Crystal, Symmetry, Case, Functional, Calculated energy band gap [eV], expt.
monoclinic Na3In2CoO6 (010), No. 12, 14.1 Å thin film, DFT-PBEsol, 0.48, -
orthorhombic Ag2S (100), No. 63, 7.0 Å thin film, DFT-PBEsol, 0.76, bulk Ag2S (P21/c): band gap 0.9 eV (300 K)
orthorhombic Pb3Se2Te (001), No. 71, 13.2 Å thin film, DFT-r2SCAN, 1.21, -
orthorhombic WMoIrCo5, No. 38, -, DFT-PBEsol, 0.00, -
3R-MoTe2, -, -, LDA (VWN), 0.73, "MoTe2 (P63/mmc): band gap 1.04 eV (unstrained, layered flake in photodetector)"
Si3C5, -, nanosheet, GFN1-xTB (tight binding), 1.81, -
rhombohedral YAlO3 (11-20), No. 167, 10.5 Å thin film, HSE06@PBE, 5.80, -
GaSbTe3, R3m, -, DFT (LDA), 0.00, -
SiO2, Fd-3m, -, HSE06@PBE, 7.17, SiO2 (phase not stated): band gap 9.1 eV (298 K)
TlAlPAs, P3m1, "(11-20) surface, 10.3 Å film", DFT-PBEsol, 0.60, -
tetragonal Cs2PbCdCl6, No. 123, -, TPSS, 1.39, -
HfSnTe2Se2, -, nanosheet, DFT-PBEsol, 0.00, -
monoclinic ordered Sb2Se1.5Te1.5, No. 12, "nanosheet, layer count 2", DFT-HSE06, 0.57, bulk Sb2Se1.5Te1.5 (alloy): optical gap 0.09 eV (optical properties)
tetragonal NaReO4 (001), No. 88, 5.8 Å thin film, DFT-r2SCAN, 4.06, -
WCSe, Pmn21, -, DFT (LDA), 0.00, -
MgCdGe2As4, I-4, -, DFT-r2SCAN, 0.73, -